formula, space group, theory, result
Fe2OsAs6, Pnnm, HSE06, theoretical band gap 1.27 eV
VCrB3, Cmcm, r2SCAN, formation enthalpy -0.64 eV atom⁻¹
NaV2HSe2, Amm2, r2SCAN+rVV10, net magnetization 0.00 μB per atom
SmPd6In, I4/mmm, the free ion's multiplets, 300 K effective moment of the f-block ion in the free-ion limit 1.6 μ_B
Mg3VO4, P2/c, r2SCAN, formation enthalpy -2.78 eV atom⁻¹
okayamalite (Ca2SiB2O7), -, HSE06, net magnetization 0.00 μB per atom
SrLu2Al2O7, Cmcm, r2SCANh, formation enthalpy -3.55 eV atom⁻¹
α-CoI2, P-3m1, r2SCAN+U, maximum local moment m_max 2.63 μ_B; net magnetization 0.00 T; energy change from FM to the most stable non-FM ordering -2 meV per magnetic atom